{"formula": "BaMg3Ga2", "sg": "C2/m", "xc": "r2SCAN+SOC", "computed band gap [eV]": 0.00}
{"formula": "Mo8Nb2Hf", "sg": "C2/m", "case": "(001) face, 20.6 Å slab", "xc": "HSE", "computed band gap [eV]": 0.00}
{"formula": "AlGaSe3", "sg": "R3c", "case": "(11-20) face, 12.9 Å slab", "xc": "HSE", "remark": "doubtful: the cells may differ in a second way, such as a distortion that only some of them made, so their differences needn't come from the stated change", "computed band gap [eV]": 1.79}
{"formula": "AuMoV2", "sg": "P4/mmm", "xc": "HISS", "computed band gap [eV]": 0.00}
{"formula": "Ru2MoHf3", "case": "(110)-cut slab, ~11 Å thick", "xc": "GGA-PBEsol", "computed band gap [eV]": 0.00}
{"formula": "Pd7Mo", "sg": "I4/mmm", "case": "(100) face, 3.9 Å slab", "xc": "r²SCAN", "computed band gap [eV]": 0.00}
{"formula": "PdTa3", "sg": "Cmmm", "case": "(010) face, 11.0 Å slab", "xc": "HSE", "computed band gap [eV]": 0.00}
{"formula": "U4Ir4TlIn", "sg": "P4/m", "xc": "HISS", "computed band gap [eV]": 0.00}
{"formula": "SnAg2Se3", "sg": "Imm2", "case": "(010) face, 12.6 Å slab", "xc": "HSE", "remark": "doubtful", "computed band gap [eV]": 0.41, "lab value": "bulk SnAg2Se3 (phase not stated): band gap 0.84 eV (77 K, photoelectric gap, photoconductivity)"}
{"formula": "TiRuP", "sg": "P-62m", "case": "(10-10) surface, 10.7 Å film", "xc": "HSE", "computed band gap [eV]": 0.00, "lab value": "bulk TiRuP (C22 (Fe2P type), P-62m): band gap 0 eV (a metal, no gap)"}
{"formula": "VMoAs4", "sg": "Cm", "case": "(010) surface, 8.2 Å film", "xc": "HSE12s", "computed band gap [eV]": 0.00}
{"formula": "GaAlInN3", "sg": "Pmn2_1", "xc": "PBE0", "computed band gap [eV]": 2.93}
{"formula": "Hg3BeS4", "sg": "Amm2", "xc": "HSE", "computed band gap [eV]": 1.17}
{"formula": "AgScTe2", "sg": "R3m", "case": "(11-20) face, 4.2 Å slab", "xc": "HISS+SOC", "computed band gap [eV]": 2.64}
{"formula": "HgSrO2", "sg": "R-3m", "case": "(11-20) face, 11.5 Å slab", "xc": "HSE", "computed band gap [eV]": 3.54}
{"formula": "SnAg2", "sg": "I4/mmm", "xc": "HSE", "computed band gap [eV]": 0.00}
{"formula": "Au2MnMg", "case": "(110)-cut slab, ~9 Å thick", "xc": "N12", "computed band gap [eV]": 0.00}
{"formula": "ZnTl2SiTe4", "sg": "I-42m", "xc": "r²SCAN", "computed band gap [eV]": 0.85}
{"formula": "Sn6TeS8", "sg": "Cm", "xc": "DFT-LDA", "computed band gap [eV]": 0.00}
{"formula": "Ga2CuNi3Zr2", "sg": "P3m1", "case": "(11-20) face, 4.1 Å slab", "xc": "HSE", "computed band gap [eV]": 0.00}
{"formula": "AlIn4As3Sb2", "sg": "R3m", "case": "(11-20) face, 6.5 Å slab", "xc": "GGA-PBEsol", "computed band gap [eV]": 0.27}
{"formula": "CmO", "sg": "Fm-3m", "xc": "HSEsol", "remark": "not the ground state; doubtful", "computed band gap [eV]": 0.00}
{"formula": "Rb2TeAt6", "sg": "I4/m", "case": "(101) face, 13.5 Å slab", "xc": "HSEsol", "computed band gap [eV]": 1.79}
{"formula": "Cu2GeS2Se", "sg": "Imm2", "xc": "TM", "computed band gap [eV]": 0.00}
{"formula": "Bi2PbS4", "sg": "R-3m", "xc": "HSE", "computed band gap [eV]": 1.37}
{"formula": "AlCuPt", "sg": "F-43m", "case": "(110) face, 10.2 Å slab", "xc": "HSE", "computed band gap [eV]": 0.00}
{"formula": "SiSn", "sg": "P-3m1", "case": "(10-10) face, 7.3 Å thick hydrogen-passivated film", "xc": "DFT-LDA", "computed band gap [eV]": 0.95}
{"formula": "Sr2Ca2SbBiO", "sg": "I4mm", "case": "(100) surface, 4.8 Å film", "xc": "GGA-PBEsol", "computed band gap [eV]": 0.59}
{"formula": "Au5Hf", "sg": "C2/m", "case": "(100) face, 17.6 Å slab", "xc": "BEEF-vdW", "computed band gap [eV]": 0.00}
{"formula": "VBa2O4", "sg": "I4/mmm", "case": "(001) face, 6.6 Å slab", "xc": "HSE", "computed band gap [eV]": 1.90}
{"formula": "VZrHfTe4Se2", "sg": "P1", "xc": "rVV10", "computed band gap [eV]": 0.00}
{"formula": "elemental silicon", "sg": "P2_1/m", "xc": "HSE", "computed band gap [eV]": 0.78, "lab value": "Si (cubic, Fd-3m): band gap 1.12 eV (298 K)"}